Computed values

We ran DFT (PBEsol) on chalcopyrite CuBSe₂ and found that its compression modulus is 102 GPa.

We ran r²SCAN+U on BaV8O21 (P-1) and found that its magnetization M is 0.0 μB/atom.

We ran DD-r²SCANH with spin-orbit coupling on Mg₂HgZn₂Se₅ (I-4m2) and found that its DD-r²SCANH direct–fundamental gap difference E_g,dir − E_g is 0.00 eV.

When Ca₂PI (R-3m) is calculated with HSE06 with spin-orbit coupling where it matters, at 300 K, the density of states effective mass of holes calculated with the HSE06 hybrid functional is 1.38 m0.

When Ti4ZnGe7 (I-4m2) is calculated with DFT-LDA, the magnetization M is 0.0 μB/atom.

When D019 WCo₃ (P6₃/mmc) is calculated with DFT (r2SCAN), the compression modulus is 254 GPa.

When a neutral tin vacancy defect in Sr₃AgSn₃ (C2/m) is calculated with DFT (r2SCAN), the change in net magnetic moment per vacancy is 0.00 μ_B.

When the (011) surface of YCu6In6 (Immm) is calculated with DFT (r2SCAN), the surface energy is 1.0 J m⁻².